First-principles data

* bulk SrF2 (Fm-3m), etch reaction SrF2(s) + CH3OH(g) → SrF(OCH3)(g) + HF(g): HSE06-D3(BJ)//r2SCAN+rVV10 (remark: only r2SCAN+rVV10 has a lab check's verdict) overall energy of reaction per atom etched 5.26 eV
* gaseous Nb(O)H3⁻, doublet, anion of: trihydridooxoniobium: ωB97X-D3(BJ) interatomic distance d(Nb-O) 1.714 Å, shortest center-to-ligand Nb-H distance 1.828 Å, maximum Nb–H distance (central atom to ligand) 1.904 Å, H-Nb-H bond angle (min.) 91 °, largest ∠H–Nb–H 115 °, minimum H-Nb-O angle 107 °
* gas-phase dissociative ionization e⁻ + MoCl4(OiPr) → MoCl4⁺ + OiPr + 2 e⁻: ωB97M-V//ωB97X-D3(BJ) (remark: not checked against measurements) thermochemical threshold at 0 K 11.30 eV
* substitutional N at the O site in a-InGaZnO with In:Ga:Zn = 2:3:1, at an O site originally bonded to Ga at 1.94 Å, Ga at 2.06 Å, In at 2.23 Å, In at 2.37 Å: DD-PBE0 (remark: a learned potential made the glass; not checked against measurements, and a related check on crystals missed; a single hole may be bound too weakly; one site in one model) E_CBM - E(0/+) 0.67 eV, E_CBM - E(-/0) 1.72 eV, E(0/+) - E_VBM 2.85 eV, E(-/0) - E_VBM 1.80 eV
* the gas-phase reaction Al(N(CH3)2)I2 → Al(N(CH3)2)I + I: ωB97M-V//PBE0-D3(BJ) (remark: not checked against measurements) reaction enthalpy at 298 K 339.1 kJ mol⁻¹
* an isolated pair of neutral In and Cs atoms, lowest electronic state found, relative to the separate atoms: scalar-relativistic MP2 (remark: not checked against measurements) energy relative to the separated atoms at R = 2.8 Å 0.178 eV, energy relative to the separated atoms at R = 3 Å -0.149 eV
* zinc-blende AlP (F-43m), Be on Al's site, charge -1, no free-carrier scattering, 1e20 defects/cm³: PBEsol (partly with r2SCAN force constants) + T-matrix and Boltzmann transport (remark: the same calculation in r2SCAN missed its lab check on dopants that give free carriers; the defect's scattering is probably a little low) phonon heat conductivity at a temperature of 200 K 113 W/m·K, phonon heat conductivity at a temperature of 400 K 49.1 W/m·K, phonon heat conductivity at a temperature of 600 K 31.0 W/m·K
* unsupported w-ZnO(0001) film (P6_3mc, 4 cation layers), 2×2 cell, with 2 × (OH⁻ added on the positive face and H⁺ added on the negative face) per 36 Å² cell: one-shot HSE06 on r2SCAN+rVV10 orbitals and geometries (remark: this method missed its lab check; sensitive to the arrangement of H; the k-mesh can miss a band edge) bulk-referenced ionization potential of the positively polarized surface 5.27 eV, ionisation energy from the bulk band edge (polarisation's negative face) 6.01 eV
* TiSi2 (Fddd, orthorhombic), randomly distributed H interstitials, 11.9 per 100 lattice sites: LDA on PBEsol geometries density of states at the Fermi level 0.21 states/(eV atom)
* Hf–O bond cleavage in Hf(OH)3-OHf(OH)3 (a cluster model of HfO2) by HF2⁻ in aqueous solution, no further explicit waters, etchant at 1 mol/L, a path on which the metal first binds the new group: PBE0-D3(BJ)/SMD//B3LYP-D4 (remark: this method missed its lab check; a structure keeps a stray imaginary mode; includes the metal's uptake of water; the metal may hold too few waters; with so few waters the separated reactants lie too high, so the etchant seems too reactive; forms with a further bridge, which can be much lower, were left out) ΔG(separated reactants → Int3, 25 °C) with the bond unbroken and a new metal-bound group other than H₂O -96.2 kJ mol⁻¹
* gas-phase ion-pair formation e⁻ + SiMe(OH) → SiMe⁺ + OH⁻ + e⁻: ωB97M-V//ωB97X-D3(BJ) (remark: not checked against measurements) thermochemical threshold at 0 K 10.38 eV
* amorphous In-Ga-Zn-O (In:Ga:Zn = 1:4:1), interstitial H (charge 0; as H on metal; nearest metals Zn at 1.7 Å, Zn at 1.8 Å, Ga at 2.9 Å, Ga at 3.0 Å and In at 3.1 Å): LAK on r2SCAN geometries (remark: not checked against measurements; a learned potential made the glass; the structure isn't a minimum in HSE06; this form is never the stable one in HSE06) rms EPR linewidth ΔB_rms (whole pattern, In, Ga and H hyperfine structure) 14.6 mT, rms width of the whole ESR spectrum from In, Ga and H hyperfine coupling with the dominant nucleus omitted 5.5 mT, spin participation ratio (as a fraction of a cell of about 170 atoms) 0.043
* gaseous PbMe2: ωB97M-V//PBE0-D3(BJ) spin multiplicity 2S+1 of the electronic ground state 1
* amorphous Al3O3N, one He atom, at one cell's lowest site, centred 2.26 Å from the nearest atom of the undisturbed glass, closest contact He to O 2.35 Å: rev-vdW-DF2 on r2SCAN+rVV10 geometries (remark: not checked against measurements; a learned potential made the glass) solution energy (relative to the free gas, negative if bound) 0.38 eV
* H interstitial in an amorphous In-Ga mixed oxide (In:Ga = 1:5 by moles of metal), 180-atom sample no. 2: r2SCAN + transition-state theory (remark: a learned potential made the glass; the activation energy is too high, to judge by measurements) log₁₀ D_q (cm² s⁻¹), q = +1, at 100 °C -19.5, log₁₀ D_q (cm² s⁻¹), q = +1, at 200 °C -15.9, log₁₀ D_q (cm² s⁻¹), q = +1, at 300 °C -13.5, log₁₀ D_q (cm² s⁻¹), q = +1, at 400 °C -11.9
* amorphous sp²-BN, reaction B-N + NH3 → B-NH2 + H-N of one molecule with one B-N bond, at one 1.5 Å bond picked as typical, with the attacked B bonded to 3 N, and the leaving N to 3 B at angles of 114° and 115° to the bond, at the transition state: r2SCAN+rVV10 (remark: the glass is a bond-switching model; the highest of 2 saddles) Bader charge on B at the site of attack 2.26 e, partial charge (Bader) on the leaving N -2.09 e, net Bader charge on the reacting molecule's N -1.63 e, Bader charge on the transferred H atom 0.48 e
* first intermediate in the aqueous cleavage of the Si-O bond of Si(OH)3-OZr(OH)3 (a cluster model of a silicate of Zr) by water (helped by H3PO4), 3 further explicit waters, etchant at 1 mol/L, associative path; at this point: adduct: B3LYP-D4/C-PCM length of the Si–O bond to the leaving group 1.691 Å
* Cu at the Σ5 (210)[001] symmetric tilt grain boundary in fcc Rh, substituting for Rh, 6.19 solute atoms per nm²: LAK + Landauer transport (remark: the same calculation in r2SCAN missed its lab check on pure metals' clean boundaries; may not be converged) solute-induced increase in specific grain boundary resistance 0.246 fΩ m², RA product 0.548 fΩ m², average electron reflection coefficient 56.5 %, conductance per area from the Landauer formula 1.032 ×10¹⁵ S/m²
* gaseous Ni(CH2CHCH2)Cl: ωB97M-V//ωB97X-D3(BJ) 2S+1 (ground state) 1
* clean In-adatom InN(0001)-(2×2) surface, neutral Mg atom on In's site, 1.30 nm² cell: rev-vdW-DF2//r2SCAN+rVV10 (remark: r2SCAN+rVV10 missed its lab check; includes a rearrangement of the surface; its electronic state is in doubt; the polar slab has an unscreened field) segregation energy from the fifth atomic layer to the top atomic layer (a site that bears an adatom) (negative if favourable) -0.61 eV
* single Mg atom on freestanding 1H-WSe2 monolayer with one Se vacancy in the top Se layer, where it lands from above, in a periodic sheet of 80 atoms: r2SCAN+rVV10 highest occupied level relative to vacuum on the atom side -4.66 eV, E_LUMO − E_vac (atom side) -3.84 eV
* AlN(10-10), with one NH2 on each top Al and one H on each top N, band of the bend of NH bonded to Al and Si (the higher in wavenumber of 2 such; one mode per cell) at the reacting site after the step N-H* + SiMe3(NMe2) → N-SiMe3* + HNMe2, 0.9 nm² cell: DFT (PBEsol) (remark: not checked against measurements; the product may have lower forms) infrared intensity per cell for polarization perpendicular to the surface 37 km/mol
* gas-phase reaction HfCpCl3 + SiH3OSiOSiH3 → Hf(SiCl(OSiH3)2)CpCl2, second reactant: a molecular model of a twofold Si, which is a silylene; surface modeled: silica: r2SCAN-D4//ωB97X-D3(BJ) (remark: not checked against measurements) enthalpy of reaction at 298 K -74.8 kJ mol⁻¹
* Cu on the Al site at the coincidence interface between Al3Sc(111) and O-terminated α-quartz SiO2(0001), one solute atom per 0.87 nm², matched at 3:4 surface cells, rotated by 30°, SiO2 strained by 1.7% and 1.7%: r2SCAN meta-GGA (remark: not checked against measurements; an idealized interface, with no sites tried inside the SiO2; the partner has distorted; a lower structure may exist; the solute relaxes over 1 Å off that site) ΔE_seg for the lowest-energy segregation site, bulk Al3Sc substitutional reference (negative = attractive) -0.89 eV